Simulation summary

olshanskyite (Ca2[B3O3(OH)6](OH)·3H2O) | r2SCAN shifted to the HSE06 gap | lowest photon energy with direct absorption coefficient α_dir ≥ 1 μm⁻¹: 7.38 eV | calculated absorption threshold measured from the band-gap energy: 0.30 eV | lowest photon energy with direct absorption coefficient α_dir ≥ 10 μm⁻¹: 8.56 eV | direct contribution to the absorption coefficient at 589 nm: 0.00 per μm | ideal PCE at 0.5 μm absorber thickness (direct transitions only): 0.0 %
C13H17ClN4O4 in P21 | r2SCAN+rVV10 shifted to the HSE06 gap | lowest photon energy with direct absorption coefficient α_dir ≥ 1 μm⁻¹: 4.56 eV | calculated absorption threshold measured from the band-gap energy: 0.19 eV | lowest photon energy with direct absorption coefficient α_dir ≥ 10 μm⁻¹: 4.56 eV | direct contribution to the absorption coefficient at 589 nm: 0.00 per μm | ideal PCE at 0.5 μm absorber thickness (direct transitions only): 0.0 %
Ba2SrB2O6 in R-3m | r2SCAN shifted to the HSE06 gap | lowest photon energy with direct absorption coefficient α_dir ≥ 1 μm⁻¹: 6.12 eV | calculated absorption threshold measured from the band-gap energy: 0.90 eV | lowest photon energy with direct absorption coefficient α_dir ≥ 10 μm⁻¹: 6.94 eV | direct contribution to the absorption coefficient at 589 nm: 0.00 per μm | ideal PCE at 0.5 μm absorber thickness (direct transitions only): 0.0 %
K3NiF6 in I4/m | r2SCAN+U shifted to the HSE06 gap | lowest photon energy with direct absorption coefficient α_dir ≥ 1 μm⁻¹: 4.48 eV | calculated absorption threshold measured from the band-gap energy: 1.18 eV | lowest photon energy with direct absorption coefficient α_dir ≥ 10 μm⁻¹: 5.42 eV | direct contribution to the absorption coefficient at 589 nm: 0.00 per μm | ideal PCE at 0.5 μm absorber thickness (direct transitions only): 0.4 %